DFT results

[PBE] HfTi4C2N3 (space group Imm2), -1% biaxial strain in the (001) plane: calculated E_gap = 0.0 eV
[rev-vdW-DF2] HfPdSe4 (space group P2/m, monoclinic), +2% biaxial strain in the (100) plane: distance from Hf to its farthest first-shell neighbor = 2.690 angstrom, strain perpendicular to the (100) plane = -2.266 %